First-principles data

Task: estimate the r²SCAN+rVV10 result for a shorted capacitor of wurtzite Al0.67Sc0.33N (0001) between Pt(111) electrodes (8 cation planes thick, ordered alloy with zigzag chains of the rarer cation, fcc Pt strained to fit the film, abrupt single-domain model, with 1 N removed and 1 O added for each outermost cation at its top interface, polarized away from the top interface) (remark: not checked against measurements; includes any change in the interface's reconstruction).
Answer: energy change from the stoichiometric interface, relative to N2 and O2 at 0 K, uncorrected -3.18 eV per N replaced